DFT results

MS1 gives MgCdSn2SbAs3 (Cm) a density of states within about 0.2 eV of the Fermi level of 0.053 states/eV per atom.
rSCAN predicts that ZrPtCu2 (Cmcm) has a density of states within about 0.2 eV of the Fermi level of 0.511 states/eV per atom.